First-principles data

Formula & System & Functional & Remark & Result \\
\hline
surface reaction SiH4* + F* → SiH3* + HF* on the Si-terminated (112) surface of tetragonal MoSi2 & - & harmonic transition-state theory on RPBE//rev-vdW-DF2 & - & log10 of the forward reaction rate per site in s⁻¹ at unit coverages and 200 °C -9.5; log10 of the forward reaction rate per site in s⁻¹ at unit coverages and 300 °C -5.9; log10 of the forward reaction rate per site in s⁻¹ at unit coverages and 400 °C -3.3; log10 of the reverse reaction rate per site in s⁻¹ at unit coverages and 300 °C 1.5 \\
rutile TiO2 & (001) film strained 50% of the way to the lattice of RhO2, space group P42/mnm & GGA-PBEsol & not checked against measurements & elastic strain energy relative to the stress-free state 13.1 meV per formula unit; mean of the two in-plane principal stresses (tension taken as positive) -5.1 GPa; misfit strain u_m (biaxial, u_m > 0 for tension) -1.37 % \\
vacuum-separated ZrO2 (100) slab containing 2 cation planes and constructed from the non-centrosymmetric orthorhombic structure (space group Pca2_1) & polar c axis, coverage of 2 H2O per 26 Å² on each face & PBEsol on r²SCAN+rVV10 geometries & the same calculation in r2SCAN+rVV10 missed its lab check & surface energy (mean of both faces, relative to the crystal and free H2O at 0 K) -0.19 J m-2 \\
reaction star-C4* → CCC* + C* on Al/Sc-terminated Al3Sc(111) & star-C4: three bare carbon atoms around a fourth & harmonic transition-state theory on r²SCAN+rVV10//rev-vdW-DF2 & the same calculation in rev-vdW-DF2 missed its lab check on barriers & decadic logarithm of the forward rate coefficient in s⁻¹ at 200 °C -7.8; decadic logarithm of the forward rate coefficient in s⁻¹ at 300 °C -4.1; decadic logarithm of the forward rate coefficient in s⁻¹ at 400 °C -1.4 \\